DFT results

ZrS3 (space group Cmcm), at p = 3 GPa by GFN1-xTB (tight binding) (remark: doubtful: it relaxed to a cell whose proportions differ from the given one's by over 8%) => electron effective mass 0.38 m_e
C23H11F5O2S2 (space group P-1), at p = 0.5 GPa by HSE06+D3(BJ) (remark: doubtful: the cell isn't fully relaxed) => calculated smallest direct gap 2.403 eV
HfSnPtTe6 (space group P3m1) by vdW-DF-cx => density of states within about 0.2 eV of the Fermi level 0.335 states/eV per atom
Ga6AlPSb6 (space group Imm2) by r2SCAN meta-GGA => calculated smallest direct gap 0.644 eV